Computed values

According to ωB97M-V/SMD//B3LYP-D4 with no outer waters, aqueous [Cu(HO2)(H2O)5]²⁺ (octahedral, triplet, ligand bound by 1 OH, protonated at coordinated O; ligand, in any protonation state: peroxide) (remark: a ligand is largely a radical, so the oxidation state is only formal) has a Wiberg bond order from Cu to the ligand's OH of 0.04, a smallest Wiberg bond order among the Cu–OH2 bonds of 0.08 and a highest Wiberg bond index (WBI) between Cu and a coordinated water molecule of 0.19.